Calculated properties

vdW-DF-cx run on cubic NbAlCaSrO6 (F-43m) (remark: doubtful: the cell and its end members may not have kept one structure) finished: energy relative to the composition-weighted average of Sr2AlNbO6 and Ca2AlNbO6 in their Fm-3m forms = 3.102 meV/atom